Simulation summary

MgZn2SeTe2 (P3m1) was studied in DFT (r2SCAN), where its theoretical bandgap energy equals 1.09 eV.

Ti8Si2C3N (Cm) (shear strain of +1.5% between the [001] and [010] directions) was studied in HSEsol, where its theoretical bandgap energy equals 0.00 eV.

Ga4PAsSb2 (Amm2) (at p = 1 GPa) was studied in DFT (r2SCAN), where its theoretical bandgap energy equals 0.38 eV.

Within hybrid DFT (HSE06), Rb2AgHoF6 (I4/m) is found to have a theoretical bandgap energy of 4.82 eV.

SnHg2Zn2S5 (C222_1) was studied in HSE12s, where its theoretical bandgap energy equals 0.71 eV.

CaAu2Al (P6_3/mmc) was studied in hybrid DFT (HSE06), where its theoretical bandgap energy equals 0.00 eV.

KRhS2 (R3m) was studied in HSEsol+SOC, where its theoretical bandgap energy equals 2.18 eV.

Within rev-vdW-DF2, Zr4Se3Te5 (Cm) is found to have a theoretical bandgap energy of 0.00 eV.

Within GW (G0W0 from HSE06), B1 BaS (+2.4% isotropic strain within the (111) plane) is found to have a theoretical bandgap energy of 3.85 eV. Experimentally, unstrained BaS (rock salt, Fm-3m) has a band gap of 3.78 eV (indirect).

Ge2H8N2 (P2_1/c) (at p = 2 GPa) was studied in HSE06+D3, where its theoretical bandgap energy equals 4.18 eV.

Al4Si3GeO14 (R-3m) (on the lattice of Sc4Si3GeO14) was studied in hybrid DFT (HSE06), where its theoretical bandgap energy equals 3.99 eV.

Within optB86b-vdW, TiGeSe (P4/nmm) (under uniaxial strain of +0.5% in the [100] direction) is found to have a theoretical bandgap energy of 0.00 eV.

Within HISS, Ta8Ge (I4/mmm) (lattice fixed to that of Ta8Sn) is found to have a theoretical bandgap energy of 0.00 eV.

PdSn4 (Ccce) (under uniaxial strain of +2% in the [100] direction) was studied in LAK, where its theoretical bandgap energy equals 0.00 eV.

GaAlAs2 (P-4m2) (+5.4% shear strain between [100] and [001]) was studied in GW (G0W0 from PBE), where its theoretical bandgap energy equals 1.44 eV.

Within vdW-DF-cx, CuIn3Sb3 (Fmm2) is found to have a theoretical bandgap energy of 0.00 eV.

Within PBEsol+DMFT, MnNi5Cu2 (I4/mmm) is found to have a theoretical bandgap energy of 0.00 eV.

SrCuMnGe2 (F222) (F222 ordering) was studied in HSEsol (remark: not the ground state), where its theoretical bandgap energy equals 0.00 eV.

La4Co4AlGa (C2) was studied in DFT (r2SCAN), where its theoretical bandgap energy equals 0.00 eV.

GdNb2Al4 (I4/mmm) was studied in HISS, where its theoretical bandgap energy equals 0.00 eV.

Within hybrid DFT (HSE06), AgLi2IrH6 (P-3m1) is found to have a theoretical bandgap energy of 3.10 eV.

TiPt2SSe5 (P3m1) (+3% isotropic strain within the (0001) plane) was studied in HSE06+D3(BJ), where its theoretical bandgap energy equals 0.00 eV.

InSeCl (Pmmn) was studied in rev-vdW-DF2, where its theoretical bandgap energy equals 0.60 eV.

Within SCAN0, trigonal GeSb4Te7 (shear strain of +4.5% between the [0001] and [1-100] directions) (remark: doubtful) is found to have a theoretical bandgap energy of 1.07 eV. As measured, GeSb4Te7 (amorphous) has an optical gap of 0.5 eV (film, optical transmission).

Mn2CoIn (F-43m) (+3.6% isotropic strain within the (001) plane) was studied in GAM, where its theoretical bandgap energy equals 0.00 eV.

Li3CuF6 (R3) was studied in hybrid DFT (HSE06), where its theoretical bandgap energy equals 4.07 eV.

Within r2SCAN-L, NbIr2 (Fd-3m) is found to have a theoretical bandgap energy of 0.00 eV.

C16H10ZnN4O2 (P-1) (at p = 2 GPa) was studied in DD-RSH-CAM, where its theoretical bandgap energy equals 4.36 eV.

Within LDA+SOC, UCoP2 (P4/nmm) (under uniaxial strain of +2% in the [001] direction) is found to have a theoretical bandgap energy of 0.00 eV.

Ga2TeS (P-3m1) (P-3m1 ordered phase, 17% dissimilar pairs) was studied in GW (G0W0 from r2SCAN), where its theoretical bandgap energy equals 0.99 eV.

Within TPSS, Ti2GeN (P63/mmc) is found to have a theoretical bandgap energy of 0.00 eV.

Within DFT (PBEsol), Hg3BiI3 (Pm) is found to have a theoretical bandgap energy of 0.00 eV.